Calculated properties

crystal & space group & case & functional & remark & result \\
\hline
4H-carborundum & - & sulfur-on-carbon substitution, 4H polytype, charge +1, spin 1/2, on the hexagonal site of C, about Cs symmetry, nucleus: C with 4 Si at 1.84 to 1.89 Å, 1.84 Å from the atom with the most spin & r²SCAN on HSE06 geometries & in a test radical the isotropic part was over 25% off the all-electron value & ¹³C isotropic hyperfine parameter a$_{iso}$ 38.8 MHz; dipolar ¹³C hyperfine coupling constant T (A∥ = a$_{iso}$ + 2T) 0.87 MHz \\
C & Fd-3m & Li on C's site, charge +1, spin 1, about C3v symmetry, nucleus: C with 4 C at 1.54 to 1.55 Å, 2.36 Å from the atom with the most spin, mean of 3 alike & HSE & may be spin-contaminated & ¹³C isotropic hyperfine parameter a$_{iso}$ 14.1 MHz; dipolar ¹³C hyperfine coupling constant T (A∥ = a$_{iso}$ + 2T) 2.88 MHz; Voronoi spin population of the atom 0.041 electrons; N$_{s}$↑ − N$_{s}$↓ in the atom's PAW sphere 0.005 electrons; p-projected spin magnetization within the atom's PAW sphere 0.027 electrons \\